- amorphous InZnO_x (In/Zn = 2/1), In atom (bonded to 7 O at 2.15 to 2.50 Å), pristine structure from quench run 4: LAK on r2SCAN geometries (remark: such values missed their lab check, which had only other elements; a learned potential made the glass) nuclear quadrupole interaction constant C_Q(¹¹⁵In) 134 MHz
- amorphous In-Zn oxide (In:Zn = 5:1), In atom (bonded to 6 O at 2.04 to 2.44 Å), defect-free, quenched sample 7: LAK on r2SCAN geometries (remark: such values missed their lab check, which had only other elements; a learned potential made the glass) nuclear quadrupole interaction constant C_Q(¹¹⁵In) -365 MHz